Computed values

Co₆Al₁₉(100) slab (#12), NSP calculation / DFT-r2SCAN / surface energy: 1.39 J/m²
NiTi7N8 (Fm-3m), double counting: fixed, bands: pbesol, kelvin: 600 / PBEsol+DMFT at 600 K with a fixed double counting, paramagnetic / paramagnet's gap by DMFT: 0.0 eV / mass enhancement by DMFT: 2.32 / electronic heat capacity coefficient γ by DMFT, per formula unit: 86.3 mJ/(mol K²) / paramagnet's largest lasting local moment along one axis by DMFT: 1.19 μB / largest instantaneous local moment along one axis by DMFT: 1.43 μB
Cu₂Cd₃O₅ (#15) / spin-polarised G₀W₀@HSE06 / margin from the conduction edge up to the lowest empty d level by G0W0 from HSE06: 1.76 eV
LiAlB₄C₄ (#186) / DFT-r2SCAN / bulk modulus: 162 GPa